DFT results

rhombohedral Ga2Al5P7 (space group R3m) was studied in PET-OMat-S+D3(BJ) (machine-learned potential), where its G_VRH equals 48.28 GPa, its Hill-averaged Young's modulus equals 122.1 GPa, its C11 equals 160.1 GPa, its C12 equals 54.81 GPa, its C13 equals 44.07 GPa and its C33 equals 170.4 GPa.

Within PBEsol, Ti3VAl2C2 (space group P3m1) is found to have a bulk elastic modulus of 152 GPa.

Within r2SCAN+rVV10, Ca3Al2Te6 (space group R3) is found to have an atomic volume of 37 Å³ per atom.

monoclinic Zr4Ti2O3 (space group C2/m) was studied in LDA, where its theoretical band gap equals 0.0 eV.

tetragonal NaCu2VSe4 (space group P-42m) was studied in PET-MAD-S 1.6 (machine-learned potential), where its formation enthalpy equals -0.7 eV per atom.

CaPbTi2O6 (space group Pmm2) was studied in N12, where its formation enthalpy equals -2.7 eV per atom.

CrB-type YGe (space group Cmcm) (+2.4% shear strain between [010] and [100]) was studied in HSE06, where its theoretical band gap equals 0.0 eV. As measured, unstrained YGe (Cmcm) has a band gap of 0 eV (metallic, no gap).

Within HLE16, GaSnO3 (space group P-31m) is found to have a hole conductivity effective mass (directional harmonic mean) of 0.833 m_e.